Computed values

With RPBE on r2SCAN geometries, we obtain for an extra Y atom in amorphous TiN (relaxed from the largest voids, mean over sites) (remark: the same calculation in r2SCAN missed its lab check; a learned potential made the glass; the glass settled further at some sites; single hops understate the barrier to diffusion) a minimum migration energy for one hop of 1.56 eV and an E_sol at the TS of the minimum-barrier hop (vs. bulk Y) of 0.72 eV.

With HSE06 on r2SCAN geometries, we obtain for a Zn atom (bonded to 4 O; 3.73 Å from the defect) at an O vacancy (charge 0; the missing O was bonded to 1 In and 3 Zn; nearest metals In at 1.7 Å, Zn at 1.8 Å, Zn at 1.9 Å, Zn at 2.3 Å and Zn at 3.4 Å) in amorphous In-Zn oxide (In:Zn = 1:3) (remark: such values missed their lab check; a learned potential made the glass) an electric quadrupole interaction constant C_Q(⁶⁷Zn) of 29.2 MHz.

With PBEsol on r2SCAN geometries, we obtain for W-site Cu in amorphous W39Si23N38 (averaged over the different sites) (remark: not checked against measurements; a learned potential made the glass) a substitution energy relative to bulk Cu and bulk W of 0.56 eV.

Calculations on an O vacancy (charge +1; the missing O was bonded to 2 In and 2 Zn; nearest metals Zn at 2.0 Å, In at 2.3 Å, Zn at 2.5 Å, In at 2.9 Å and Zn at 3.3 Å) in amorphous In-Zn oxide (In:Zn = 1:5) with r2SCAN (remark: not checked against measurements; a learned potential made the glass; it may ionize in a larger cell; this form is never the stable one in HSE06) yield a second-moment width √M_2 of the full In, Ga and H ESR hyperfine envelope of 186.3 mT, an overall ESR hyperfine broadening from In, Ga and H nuclei (standard deviation σ, single dominant nucleus excluded) of 33.2 mT and a participation ratio P of the spin distribution (~150-atom cell, whole cell = 1) of 0.146.